First-principles data

We ran r²SCAN on the (10-10) facet of CaZnSn (P63mc, #186) (a half layer of Ca termination above ZnSn) and found that its electron work function is 2.29 eV.
We ran HSE on the (001) facet of SbAsTe3 (C2/m, #12) (As termination above Te, from the bulk band edges) and found that its ionization potential is 4.74 eV.